## ring-C5 adsorbed on Ru(0001), ring-C5: a ring of bare carbon atoms
RPBE//rev-vdW-DF2 results
remark: the same calculation in rev-vdW-DF2 missed its lab check
formation energy w.r.t. CH4(g) + H2(g): 10.56 eV

## Mo(cyclo[CCHCHCHCHCH]) adsorbed on Si-terminated tetragonal MoSi2(112) precovered with 9.7 Si per nm², surface cell area 1.24 nm²
optB88-vdW//rev-vdW-DF2 results
remark: the same calculation in rev-vdW-DF2 missed its lab check on clean surfaces; the surface itself rearranges; the layer rearranges into a lower form than its reference
reaction energy of formation from solid molybdenum, gaseous CH4 and gaseous H2: 5.49 eV

## a Si vacancy near the interface of SiO2 on Si0.75Ge0.25(001) strained to Si, 2.0 Å into the Si0.75Ge0.25 from interface 2, at a site bonded to 4 Si, Fermi level at the VBM of Si0.75Ge0.25, against Si
HSE06 hybrid DFT results
remark: one site in one model; includes a wider rearrangement of the stack; not converged with the cell's size; not checked against measurements
E^f (q = +2): 3.69 eV

## N-for-O substitution in amorphous Ga-Zn oxide with 2 Ga to every 1 Zn, O site with O–Ga bonds of 1.85, 1.90 and 1.90 Å before defect formation, ε_F at the CBM, μ = ½E(N2) and ½E(O2)
HISS results
remark: a learned potential made the glass; not checked against measurements, and a related check on crystals missed; one site in one model
defect formation energy E^f[X^q] for q = +1: 6.38 eV
defect formation energy E^f[X^q] for q = -1: 2.35 eV